Computed values

1. bare NiAl(110) surface, Ti atom (bonded to 4 O, and to Ni of the surface) of intact adsorbed Ti(OMe)4, adsorption density 1.08 nm⁻²: r²SCAN+rVV10 d_min(Ti–O) 1.81 Å, maximum Ti–O bond length 2.06 Å, adsorbate–substrate bond distance d(Ti–Ni) 2.29 Å, height above the topmost non-hydrogen atom of the adsorbate-free surface 2.0 Å
2. hydroxylated anatase TiO2(001), with 4.7 terminal OH per nm², surface Ti atom (bonded to 4 O, and to O of the adsorbate; 1.5 Å below the adsorbate-free surface's top heavy atom) beside the adsorbed product of the step OH* + CF3COOH → O2CCF3* + H2O, coverage 0.78 per nm²: r²SCAN+rVV10 (remark: the real surface's full reconstruction is left out; the product may have lower forms) d_min(Ti–O) 1.75 Å, maximum Ti–O bond length 1.99 Å, Ti(surface)-O(adsorbate) bond distance 1.89 Å